{"formula": "Ba2SnPbO6", "sg": "I4/m", "xc": "PBEsol", "remark": "doubtful: the cell and its end members may not have kept one structure", "ΔE_mix vs. I4/mcm BaPbO₃ and I4/mcm BaSnO₃ [meV per atom]": 6.085}